Calculations on the oxidative addition reaction Rh(CH2CHCH2)(CO)2 + H2O → RhH(CH2CHCH2)(OH)(CO)2 in the gas phase with r2SCAN-D4//ωB97X-D3(BJ) (remark: the same calculation in ωB97M-V missed its lab check on activation energies) yield an enthalpy of the singlet transition state relative to the separated reactants at 298 K of 142.9 kJ/mol.
Calculations on the addition reaction VOCl3 + H2O → V(OH)2Cl3 in the gas phase with CCSD(T)//ωB97X-D3(BJ) (remark: not checked against measurements; its basis overbinds saddles with such heavy atoms, so the barrier is probably too low) yield an enthalpy of the singlet transition state relative to the separated reactants at 298 K of 143.8 kJ/mol.
With r2SCAN-D4//PBE0-D3(BJ), we obtain for the gas-phase reaction TiCp2Me2 + NH3 → TiCp2Me(NH2) + CH4 (remark: not checked against measurements; the barrier from the reactants' complex may be much higher) a one-step activation enthalpy at 298 K relative to the separated reactants of 114.3 kJ/mol.
With ωB97M-V//PBE0-D3(BJ), we obtain for the gas-phase reaction SiMe3(NMe2) + NH3 → SiMe2(NH2)(NMe2) + CH4 (remark: not checked against measurements; the barrier from the reactants' complex may be much higher) a one-step activation enthalpy at 298 K relative to the separated reactants of 207.8 kJ/mol, a ΔG^‡ at 298 K, 1 bar for one step, referenced to isolated reactants of 256 kJ/mol, a ΔG^‡ at 500 K, 1 bar for one step, referenced to isolated reactants of 289 kJ/mol and a ΔG^‡ at 700 K, 1 bar for one step, referenced to isolated reactants of 321 kJ/mol.
Calculations on the gas-phase reaction CH3CH2OH + SiF(OSiH3)3 → HF + Si(OSiH3)3(OCH2CH3) (second reactant: a molecular model of a fluoride; surface modeled: silica) with r2SCAN-D4//ωB97X-D3(BJ) (remark: not checked against measurements) yield an enthalpy of the singlet transition state relative to the separated reactants at 298 K of 67.8 kJ/mol.
With ωB97M(2)//PBE0-D3(BJ), we obtain for the gas-phase reaction GaEt3 + HF → GaEt2F + C2H6 (remark: not checked against measurements; the barrier from the reactants' complex may be much higher) a one-step activation enthalpy at 298 K relative to the separated reactants of 13.7 kJ/mol.
Calculations on the gas-phase reaction AlH(CH3)I → Al(CH3) + HI with RPBE//PBE0-D3(BJ) (remark: the same calculation in ωB97M-V missed its lab check on main-group barriers; the saddle lies below the separated products) yield an activation enthalpy of an individual reaction step at 298 K of 209.6 kJ/mol.
Calculations on the oxidative addition reaction IrH(CO)3 + H2O → IrH2(OH)(CO)3 in the gas phase with CCSD(T)//ωB97X-D3(BJ) (remark: the same calculation in ωB97M-V missed its lab check on activation energies; its basis overbinds saddles with such heavy atoms, so the barrier is probably too low) yield an enthalpy of the singlet transition state relative to the separated reactants at 298 K of 134.6 kJ/mol.
With CCSD(T)//PBE0-D3(BJ), we obtain for the gas-phase reaction Si(NEtMe)(OMe)3 → SiH(OMe)3 + MeN=CHMe (remark: not checked against measurements) a single-step barrier height in enthalpy at 298 K of 309.0 kJ/mol.
Calculations on the gas-phase reaction Ru(chd)(CO)2 + cyclo[NHSiH2NHSiH2] → RuH(cyclo[NSiH2NHSiH2])(chd)(CO)2 (second reactant: a molecular model of a silazane ring of two Si; surface modeled: silicon nitride; chd: 1,3-cyclohexadiene) with r2SCAN-D4//ωB97X-D3(BJ) (remark: not checked against measurements; a structure keeps a stray imaginary mode) yield an enthalpy of the singlet transition state relative to the separated reactants at 298 K of 62.5 kJ/mol.
With r2SCAN-D4//PBE0-D3(BJ), we obtain for the gas-phase reaction Hf(MeCp)2Me(OMe) + H2O → Hf(MeCp)Me(OH)(OMe) + MeCpH (remark: not checked against measurements; the barrier from the reactants' complex may be much higher) a one-step activation enthalpy at 298 K relative to the separated reactants of 56.7 kJ/mol.
Calculations on the gas-phase reaction Ru(C6H6) + C6H5OH → RuH(OC6H5)(C6H6) (second reactant: a molecular model of a phenolic hydroxyl; surface modeled: an oxidised carbon mask, or a resist) with r2SCAN-D4//ωB97X-D3(BJ) (ωB97X-V for some structures) (remark: not checked against measurements; another of the model's groups binds in the highest saddle, which may lie too low) yield an enthalpy of activation at 298 K (triplet pathway, from separated reactants) of -31.6 kJ/mol.